DFT results

Within r2SCAN+rVV10, Cr₃Si [Fm-3m] (keeping the Co₃Si lattice) (remark: doubtful) is found to have a net spin moment of 0.51 μ_B/atom.
NiCo2In3 [P4/mmm] was studied in rVV10, where its net spin moment equals 0.22 μ_B/atom.